Calculated properties

Sr₃BiP (Pm-3m, #221) by r2SCAN + SOC => magnitude of the valence-band spin splitting 0.00 meV, valence-band spin-splitting strength αv 0.00 eV Å, conduction-electron spin splitting 0.00 meV, conduction-band spin-splitting coefficient α 0.00 eV Å
Al2SnO5 (Cmcm) by r2SCAN + SOC => magnitude of the valence-band spin splitting 0.00 meV, valence-band spin-splitting strength αv 0.00 eV Å, conduction-electron spin splitting 0.00 meV, conduction-band spin-splitting coefficient α 0.00 eV Å
RbInZrF₆ (P-31c, #163) by r2SCAN + SOC => magnitude of the valence-band spin splitting 0.00 meV, valence-band spin-splitting strength αv 0.00 eV Å, conduction-electron spin splitting 0.00 meV, conduction-band spin-splitting coefficient α 0.00 eV Å
Fr3ThF7 (Cm) by r2SCAN + SOC => magnitude of the valence-band spin splitting 160 meV, valence-band spin-splitting strength αv 0.33 eV Å, conduction-electron spin splitting 0.00 meV, conduction-band spin-splitting coefficient α 0.07 eV Å
RbCdRhF₆ (Imma, #74) by r2SCAN + SOC => magnitude of the valence-band spin splitting 0.00 meV, valence-band spin-splitting strength αv 0.00 eV Å, conduction-electron spin splitting 0.00 meV, conduction-band spin-splitting coefficient α 0.00 eV Å
Sr₂Zn₃O₅ (Immm, #71) by r2SCAN + SOC => magnitude of the valence-band spin splitting 0.00 meV, valence-band spin-splitting strength αv 0.00 eV Å, conduction-electron spin splitting 0.00 meV, conduction-band spin-splitting coefficient α 0.00 eV Å
AgCN (R3m, #160) by r2SCAN + SOC => magnitude of the valence-band spin splitting 0.00 meV, conduction-electron spin splitting 0.00 meV, conduction-band spin-splitting coefficient α 0.07 eV Å
NaBrO2 (P21/c) by r2SCAN + SOC => magnitude of the valence-band spin splitting 0.00 meV, valence-band spin-splitting strength αv 0.00 eV Å, conduction-electron spin splitting 0.00 meV, conduction-band spin-splitting coefficient α 0.00 eV Å
Y₂O₃ (P2₁/m, #11) by r2SCAN + SOC => magnitude of the valence-band spin splitting 0.00 meV, valence-band spin-splitting strength αv 0.00 eV Å, conduction-electron spin splitting 0.00 meV, conduction-band spin-splitting coefficient α 0.00 eV Å
RbKCl₂F₈ (I-4, #82) by r2SCAN + SOC => magnitude of the valence-band spin splitting 0.00 meV, conduction-electron spin splitting 2 meV
NbSe₂IBr (P-1, #2) by r2SCAN + SOC => magnitude of the valence-band spin splitting 0.00 meV, valence-band spin-splitting strength αv 0.00 eV Å, conduction-electron spin splitting 0.00 meV, conduction-band spin-splitting coefficient α 0.00 eV Å
ZrS (I41md) by r2SCAN + SOC => magnitude of the valence-band spin splitting 71 meV, conduction-electron spin splitting 43 meV
NaTl2AsCl6 (R-3) by r2SCAN + SOC => magnitude of the valence-band spin splitting 0.00 meV, valence-band spin-splitting strength αv 0.00 eV Å, conduction-electron spin splitting 0.00 meV, conduction-band spin-splitting coefficient α 0.00 eV Å
C₄H₃BrN₂O (P2₁/c, #14) by r2SCAN + SOC => magnitude of the valence-band spin splitting 0.00 meV, valence-band spin-splitting strength αv 0.00 eV Å, conduction-electron spin splitting 0.00 meV, conduction-band spin-splitting coefficient α 0.00 eV Å
ZnBrF (P2₁/c, #14) by r2SCAN + SOC => magnitude of the valence-band spin splitting 0.00 meV, valence-band spin-splitting strength αv 0.00 eV Å, conduction-electron spin splitting 0.00 meV, conduction-band spin-splitting coefficient α 0.00 eV Å
CuNiSbSe₃ (P2₁2₁2₁, #19) by r2SCAN + SOC => magnitude of the valence-band spin splitting 31 meV, conduction-electron spin splitting 7 meV
N3H (Cc) by r2SCAN + SOC => magnitude of the valence-band spin splitting 0.00 meV, conduction-electron spin splitting 1 meV
P2S5 (C2/c) by r2SCAN + SOC => magnitude of the valence-band spin splitting 0.00 meV, valence-band spin-splitting strength αv 0.00 eV Å, conduction-electron spin splitting 0.00 meV, conduction-band spin-splitting coefficient α 0.00 eV Å
ZnSiO3 (Pbca) by r2SCAN + SOC => magnitude of the valence-band spin splitting 0.00 meV, valence-band spin-splitting strength αv 0.00 eV Å, conduction-electron spin splitting 0.00 meV, conduction-band spin-splitting coefficient α 0.00 eV Å
V₂O₅ (P2₁/c, #14) by r2SCAN + SOC => magnitude of the valence-band spin splitting 0.00 meV, valence-band spin-splitting strength αv 0.00 eV Å, conduction-electron spin splitting 0.00 meV, conduction-band spin-splitting coefficient α 0.00 eV Å
Tl₃BiS₃ (P2₁/m, #11) by r2SCAN + SOC => magnitude of the valence-band spin splitting 0.00 meV, valence-band spin-splitting strength αv 0.00 eV Å, conduction-electron spin splitting 0.00 meV, conduction-band spin-splitting coefficient α 0.00 eV Å
NH₄Zr₂(PO₄)₃ (R3c, #161) by r2SCAN + SOC => magnitude of the valence-band spin splitting 0.00 meV, conduction-electron spin splitting 0.00 meV
Se2O5 (P21/c) by r2SCAN + SOC => magnitude of the valence-band spin splitting 0.00 meV, valence-band spin-splitting strength αv 0.00 eV Å, conduction-electron spin splitting 0.00 meV, conduction-band spin-splitting coefficient α 0.00 eV Å
CaBi₂O₄ (R-3m, #166) by r2SCAN + SOC => magnitude of the valence-band spin splitting 0.00 meV, valence-band spin-splitting strength αv 0.00 eV Å, conduction-electron spin splitting 0.00 meV, conduction-band spin-splitting coefficient α 0.00 eV Å